Calculated properties

Pd3Cu3Au2 (Cmmm, No. 65), +1% biaxial strain in the (001) plane by WC => electronic DOS in a window of about ±0.2 eV centered on the Fermi energy 0.465 states/eV per atom, E(ε) − E(0) 1.371 meV atom⁻¹, average in-plane stress (tensile positive) 1.205 GPa
ordered In2.5Ga0.5N2Sb (Pmm2, No. 25) by PET-MAD-S 1.6 (machine-learned potential) => E_f -0.06 eV/atom